## InGaZnO₄ (amorphous, quench rate = 270 K/ps), O atom (neighbours Zn at 1.92 Å (which has 4 O), Ga at 1.99 Å (5 O), In at 2.05 Å (4 O), Zn at 2.14 Å (5 O); 1.76 Å from the defect) at an O vacancy (charge +2; the missing O was bonded to 2 In and 2 Zn; nearest metals Zn at 1.6 Å, Zn at 1.9 Å, In at 2.5 Å, In at 2.6 Å and Ga at 3.0 Å), 1 eV broadening, energy scale calibrated to ZnO's measured peak
r2SCAN with a full core hole results
remark: not checked against measurements; a learned potential made the glass; includes a lasting rearrangement of the glass
O K-edge absorption cross section at the 1st of 3 peaks: 0.99 Mb
oxygen K-edge photoabsorption cross section at peak 2 of 3: 0.76 Mb
σ_abs at the 3rd of 3 O K-edge peaks: 0.63 Mb

## amorphous SiO₂ film surface with an areal OH density of 4.1/nm², reaction O-H* + Hf(MeCp)2Me2 → O-Hf(MeCp)2Me* + CH4 (Hf(MeCp)2Me2 = dimethylbis(methylcyclopentadienyl)hafnium) at a full inhibitor layer of bis(dimethylamino)dimethylsilane (bound by SiMe2(NMe2)2 + H* → SiC4H12N* + C2H7N; 2.1 per nm²), 1.45 nm² cell, gas at 10 Pa
transition-state theory on ωB97M-V//r2SCAN+rVV10 results
remark: not checked against measurements; one patch of a glass that a learned potential made; the slab has a lower form; with estimated vibrations
log10 of net reaction events per site per second at 150 °C, disregarding competing reactions: -9.8
log10 of net reaction events per site per second at 250 °C, disregarding competing reactions: -8.5
log10 of net reaction events per site per second at 350 °C, disregarding competing reactions: -7.6